Simulation summary

## tetragonal YZr4N4 [I4/m], temperature: 1600
PET-MAD results
CTE anisotropy Δα (max − min over a, b and c) between 300 K and 1600 K, from MD using a universal MLIP: 1.4 ppm/°C